Simulation summary

formula	symmetry	case	method	result
ordered PdSn0.0625Si0.9375	Cm	-	r2SCAN	formation enthalpy -0.49 eV atom⁻¹
Al2Pd2La	P4/nmm	(104) face	r2SCAN+rVV10	surface energy 1.52 J/m^2